Calculated properties

Compound; Space group; Case; Functional; Remark; Result
La2O2Te; I4/mmm, tetragonal; -; HSEsol; -; net moment 0.0 μB per atom
half-Heusler NbCoGe; -; -; PBEsol; -; "shear modulus 105 GPa; Young's modulus 268 GPa"
TlZr2S4; P2_1/m, monoclinic; compare: mixture; RPBE; -; "volume in RPBE 27.50 Å³ per atom; formation energy in RPBE -1.355 eV per atom"
BaSr2Nb6F20; C2/c, monoclinic; -; r2SCAN; -; bulk modulus 36 GPa
TaWB2(010); Pmc2_1, orthorhombic; -; r2SCAN; -; work function 4.2 eV
V2Fe; I4/mmm, tetragonal; -; r2SCAN; -; net moment 0.0 μB per atom
Zr35WReAl17C18; P3m1, trigonal; -; r2SCAN; the magnetic order is undecided; net moment 0.0 μB per atom
LaSCl; P21/c; (100) surface; r2SCAN+rVV10; -; ionization potential 6.6 eV
Sr2La2O5; R-3m, rhombohedral; -; r2SCAN; -; energy of formation -3.4 eV per atom
Hf3Ti3C2N3; Cm; -; r2SCAN; -; "shear modulus 152 GPa; Young's modulus 371 GPa"
Zr2N2Po; P2_1/m, monoclinic; temperature: 300; a constant relaxation time in r2SCAN with spin-orbit coupling; -; Seebeck coefficient without doping at 300 K 128 μV/K
ordered Ga0.5Al0.5BO3; R-3, rhombohedral; -; r2SCAN+rVV10; -; volume 8 Å³ per atom